Simulation summary

DD-PBE0 on r2SCAN geometries gives an extra indium atom in a low-density model of amorphous SiO2 (charge state q = +1, arithmetic mean over cells) (remark: not checked against measurements; the glass is a bond-switching model) a migration barrier over 10 Å from the lowest-energy site of 0.32 eV. r2SCAN+rVV10 on r2SCAN geometries gives an extra Mo atom in amorphous In2O3 (charge +6, mean over cells) (remark: not checked against measurements; a learned potential made the glass; a saddle is unconfirmed; a lower path may be missing) a migration barrier over 10 Å from the lowest-energy site of 5.46 eV. DD-PBE0 on r2SCAN geometries predicts that an interstitial K atom in porous organosilicate glass (SiCOH) with two methyls per three Si atoms (charge state q = 0, arithmetic mean over cells) (remark: not checked against measurements; the glass is a bond-switching model; charge or spin leaves the guest in some cells) has a migration barrier over 10 Å from the lowest-energy site of 0.33 eV. r2SCAN+rVV10 on r2SCAN geometries predicts that one additional Cu atom in normal-density a-SiO2 (bond-switching model) (charge state q = +1, arithmetic mean over cells) (remark: not checked against measurements; the glass is a bond-switching model) has a migration barrier over 10 Å from the lowest-energy site of 0.74 eV. DFT-r2SCAN gives Mg interstitial in a-Al2O3 (charge state q = +2, arithmetic mean over cells) (remark: not checked against measurements; a learned potential made the glass; a lower path may be missing) a migration barrier over 10 Å from the lowest-energy site of 2.89 eV. r2SCAN+rVV10 on r2SCAN geometries predicts that Ga interstitial in a-In2O3 (charge state q = +3, arithmetic mean over cells) (remark: not checked against measurements; a learned potential made the glass) has a migration barrier over 10 Å from the lowest-energy site of 2.54 eV. DD-PBE0 on r2SCAN geometries gives La interstitial in a-InGaZnO4 (charge state q = +3, arithmetic mean over cells) (remark: not checked against measurements; a learned potential made the glass; a lower path may be missing) a migration barrier over 10 Å from the lowest-energy site of 3.81 eV. r2SCAN+rVV10 on r2SCAN geometries predicts that an extra Li atom in amorphous Al2O3 (charge +1, mean over cells) (remark: not checked against measurements; a learned potential made the glass) has a migration barrier over 10 Å from the lowest-energy site of 1.98 eV.